Calculated properties

Cu_Si point defect near the SiO<sub>2</sub>/Si(001) interface, at a depth of 3.6 Å in the Si from interface 1 by DFT (r2SCAN) (remark: one site in one model; shallow levels aren't counted) -> equilibrium trap charge state with E<sub>F</sub> at E<sub>v</sub> of Si 0.00 e, stable defect charge at the n-type limit of the Si gap (E<sub>F</sub> = E<sub>CBM</sub>) -1 e
single Cr atom adsorbed at a close-packed step of Al(100) by transition-state theory on PBEsol with r²SCAN+rVV10's prefactor (remark: the same calculation in r2SCAN+rVV10 missed its lab check on barriers) -> hop-over (roll-over) step-descent rate per path at 25 °C 9.1e-06 s⁻¹, hop-over (roll-over) step-descent rate per path at 100 °C 0.034 s⁻¹, hop-over (roll-over) step-descent rate per path at 250 °C 400 s⁻¹, hop-over (roll-over) step-descent rate per path at 400 °C 72000 s⁻¹
monoclinic hafnium(IV) oxide, Ag dopant on a Hf site (Ag<sub>Hf</sub>), charge 0, spin 1/2, about C1 symmetry, nucleus: O with 2 Hf at 2.07 to 2.10 Å and 1 O at 2.36 Å, with the most spin by PBEsol on HSE06 geometries -> isotropic part of the ¹⁷O hyperfine tensor -24.9 MHz, ¹⁷O dipolar hyperfine coupling T (A∥ = a<sub>iso</sub> + 2T) -92.4 MHz, C<sub>Q</sub>(¹⁷O) -9.75 MHz, spin-up minus spin-down electron count in the atom's Voronoi cell 0.616 electrons
NiSi (MnP-type), (101) twin boundary, Ti on Si site, solute concentration at the boundary of 1 atom/1.01 nm² by DFT-PBEsol (remark: not checked against measurements) -> energy change on moving the solute from a substitutional site in bulk NiSi to the most stable segregation site -0.96 eV
diffusion of O along the Σ11 (332)[1-10] symmetric tilt GB in fcc Cu by RPBE (remark: the same calculation in r2SCAN missed its lab check) -> E<sub>a</sub> along [1-10], with any defect formation energy included 0.20 eV, E<sub>a</sub> along [11-3], with any defect formation energy included 1.06 eV, activation energy in the easiest direction minus the bulk value -0.27 eV, activation enthalpy of s·δ·D<sub>gb</sub> relative to volume diffusion, lowest-energy direction -1.10 eV
Si(100)-(2×1):F with one F per dimer atom, etch step (*Si)2SnF2 → the surface without it + SnF2(g) (SnF2 leaving; once the site has reacted with 1 F2; Sn in place of the reacting Si atom), simulation cell of 1.18 nm² by r²SCAN+rVV10 (remark: this method missed its lab check on barriers; a higher saddle may lie on the way; the saddle covers only a later part of the step; the saddle may be that of another motion) -> activation energy 1.34 eV, overall barrier height (greatest energy of any state above any preceding one, desorption steps included) 2.16 eV
Mo (molybdenum) [Im-3m], I–vacancy complex, equilibrium vacancies, 1 bar I2, compound formation excluded by PBEsol on rescaled r²SCAN geometries (remark: not checked against measurements) -> log10 of the iodine solubility (atoms per host atom) at 100 °C -42.4, log10 of the iodine solubility (atoms per host atom) at 400 °C -25.7, log10 of the iodine solubility (atoms per host atom) at 800 °C -17.8
the reaction TiI4* + H* → TiI3* + HI* on Al-terminated Al3Ti(110) precovered with 17.1 H per nm², 1.4 nm² cell by harmonic transition-state theory on rev-vdW-DF2 (remark: this method missed its lab check on clean surfaces' barriers; the surface itself rearranges; the layer rearranges into a higher form than its reference, and a lower one may exist; an adsorbed state may be short-lived; it may split as it lands; close to its periodic image, so may depend on the cell's size; the search may have missed a lower arrangement of the layer; may be too fast, as any rise to the separated fragments isn't counted) -> log10(k<sub>f</sub>/s⁻¹) at 200 °C, per site at unit coverages -1.3, log10(k<sub>f</sub>/s⁻¹) at 300 °C, per site at unit coverages 1.2, log10(k<sub>f</sub>/s⁻¹) at 400 °C, per site at unit coverages 3.0